Computed values

1. Te–Ge in 15 µm of silicon, doped to 5e14 cm⁻³: VASP (PBE, one k-point) common logarithm of the dark current -16.4 A/cm²